With DFT-r2SCAN, we obtain for Sr4CdInSnSi (Cm, no. 8) a formation energy referenced to the Pmm2 phases of Sr4CdInSi2 and Sr4CdInSn2 of 6.185 meV atom⁻¹.